DFT results

* O4SiSn (P321): rigid-ion Morse (force field) (remark: doubtful) energy relative to the P63 order 37.80 meV/atom